DFT results

According to PBEsol, Ni72Al18C10 in amorphous form (quenched from the melt, started from a ferromagnetic spin configuration) (remark: some light atoms bonded to each other; a learned potential made the glass) has an approx. PDOS_Ni(EF)/ΣPDOS(EF) of 97 %, an approx. PDOS_Al(EF)/ΣPDOS(EF) of 1 % and an approx. PDOS_C(EF)/ΣPDOS(EF) of 2 %. According to r2SCAN on PBEsol geometries, randomly distributed Ar_Cu substitutional defects in copper (Fm-3m) (c = 5.8/100 per lattice site) (remark: the lattice partly rebuilt itself on relaxing; a cell changed shape, which a film might not allow) has a rough proportion of the projected density of states (PDOS) at the Fermi energy due to copper of 99 % and a rough proportion of the projected density of states (PDOS) at the Fermi energy due to argon of 1 %. According to r2SCAN on PBEsol geometries, randomly distributed F_N substitutional defects in ditantalum nitride (P-3m1) (concentration 9% on the nitrogen sublattice, 3.0 per 100 sites overall) (remark: many defects may have changed form on relaxing) has a rough proportion of the projected density of states (PDOS) at the Fermi energy due to tantalum of 95 %, a rough proportion of the projected density of states (PDOS) at the Fermi energy due to nitrogen of 4 % and a rough proportion of the projected density of states (PDOS) at the Fermi energy due to fluorine of 1 %.